Simulation summary

Compound & Theory & Remark & n-SBH [eV] & p-SBH [eV] \\
\hline
In/Cd2SeTe(110) metal-semiconductor junction & r²SCAN with HSE06 band edges & this method failed a lab check: a barrier's change between two contacts on one III–V crystal; this method failed a lab check: a barrier's change between two nitrides or other such compounds on Si or Ge & -0.104 & 1.20 \\